| Crystal | Space group | Theory | Mean atomic volume [Å³ per atom] |
|---|---|---|---|
| Cu2GaBTe4 | I-4 | DFT-r2SCAN | 24.4 |